At the r²SCAN+rVV10//rev-vdW-DF2 level, the elementary step CH3CH(CH3)O* + N2H4* → CH3CH(CH3)OH* + NH2NH* on N/Ti-terminated TiN(100) (remark: not checked against measurements) shows a ΔrE for separately adsorbed species of 0.63 eV.

According to r2SCAN, O-deficient site (V_O) with added H close to the a-Al2O3/a-In3GaZn2O8 interface (a-Al2O3 side of interface 1, d = 1.3 Å) (remark: one site in one model; a nearby site is lower; a lower state of another sort isn't counted; a lower structure may be missing; the passivant doesn't stay bonded at the defect; includes a wider rearrangement of the stack; its depth differs with its charge; not checked against measurements) has a ΔE_pass relative to H2 molecules, EF at mid-gap of a-In3GaZn2O8 (negative = exothermic) of -2.31 eV.

At the r²SCAN-D4//ωB97X-D3(BJ) level, gaseous MoOClI (name: chloroiodooxomolybdenum) (remark: not checked against measurements; probably a little low, as the bonds to iodine come out too short) shows a VEA of 1.88 eV and a vertical electron detachment energy of the anion of 2.02 eV.

At the rev-vdW-DF2 level, Si in place of one W atom 4.6 Å below the W(100) surface shows a Si height above the topmost atoms of the clean surface of -4.65 Å, a distance of Si from the ideal lattice position of 0.01 Å, a minimum Si–W interatomic distance of 2.72 Å, a Bader effective charge of Si of -0.29 e and a largest shift in a host atom's position of 0.06 Å.

According to r²SCAN on r²SCAN+rVV10 geometries, a Cl atom (in BCl2; bonded to B; one of 2 alike) of reacted BCl3 (split into BCl2 (on O) and Cl (on Si)) on amorphous SiO2 with 4.1 F atoms/nm² (surface coverage 0.69 nm⁻²) (remark: one small patch, and a learned potential made the glass; the surface is metastable, as it has a lower form; other products may be lower) has a ground-state Bader charge of Cl of -0.69 e, a QTAIM charge of Cl in the presence of the core hole, including the hole's charge of 0.08 e, a Bader electron gain ΔN of the adsorbate in response to core ionization (overestimates the transferred charge) of 0.13 and a highest minus lowest initial-state Cl 2p3/2 core-level shift (CLS) among like atoms of 0.18 eV.

According to r²SCAN-D4//ωB97X-D3(BJ), dissociative electron ionisation of an isolated CF3CF2CHF2 molecule into C2F5⁺, neutral CHF2 and 2 outgoing electrons (parent molecule: 1,1,1,2,2,3,3-heptafluoropropane) has a 0 K thermochemical limit for the reaction of 12.85 eV.

According to r2SCAN, Mo(Si) in 3C-silicon carbide (space group #216) (global-minimum configuration found for each charge state) (remark: not checked against measurements) has a one third of the trace of the isotropic elastic dipole tensor, Tr(P)/3, in the +2 charge state with the Fermi energy at the valence-band edge (positive if the defect expands the lattice) of 7.6 eV.

At the optB88-vdW//r²SCAN+rVV10 level, the reaction O-H* + HfCl4 → O-HfCl3* + HCl at a full inhibitor layer of butanethiol (bound by BuSH + OH* → C4H9S* + H2O; 3.3 per nm²), less one molecule per cell, on a-HfO2 with a surface OH coverage of 6.7 per nm² (1.19 nm² surface unit cell) (remark: not checked against measurements; one patch of a glass that a learned potential made) shows a ΔEr for forming the adsorbed products from the non-interacting reactants of -1.20 eV.

According to DD-r²SCAN, Ta(Ga) in gallium(III) nitride (total spin moment of 0 μB in the +2 charge state and 1 μB in the +1 charge state) (remark: such values missed their lab check) has a relaxation energy in charge state +2, from the equilibrium geometry of charge state +1 of 0.70 eV, a Huang–Rhys factor S for relaxation in charge state +2 from the geometry of charge state +1 of 15, a ħω_eff, charge state q = +2, along the +2/+1 configuration coordinate of 41 meV, a relaxation energy in charge state +1, from the equilibrium geometry of charge state +2 of 0.64 eV, a Huang–Rhys factor S for relaxation in charge state +1 from the geometry of charge state +2 of 15 and a ħω_eff, charge state q = +1, along the +2/+1 configuration coordinate of 38 meV.

According to r²SCAN+rVV10, the reaction Mo(NtBu)2(NMe2)* + H2 → MoH(NtBu)(NHtBu)(NMe2)* on amorphous Si3N4 with 4.3 NH2 and 4.3 NH per nm², carrying the product of N-H* + Mo(NtBu)2(NMe2)2 → N-Mo(NtBu)2(NMe2)* + HNMe2 (2.33 nm² surface unit cell) (remark: its edge-sharing tetrahedra may be unusually reactive; one patch of a glass that a learned potential made; the slab has a lower form) has a H–N bond length of the newly formed bond in the product of 1.02 Å and a Mo–H bond length of the newly formed bond in the product of 1.81 Å.

According to PW6B95-D3(BJ)//ωB97X-D3(BJ), the gas-phase abstraction Cu(iPr-amd) + CH3 → Cu(CH3CH(CH3)NC(CH3)NC(CH3)CH3) + CH4 (iPr-amd: N,N'-diisopropylacetamidinate) (remark: the same calculation in ωB97M-V missed its lab check on transition metals' reaction enthalpies) has an enthalpy of reaction at 298 K of -113.4 kJ mol⁻¹.

At the HSE06 level, carbon substituting for silicon with added hydrogen close to the interface between SiO2 and Si(001) (d_int = 3.8 Å (in Si, from interface #1)) (remark: one site in one model) shows a M_tot (spin) for charge state +1 of 0.00 μ_B.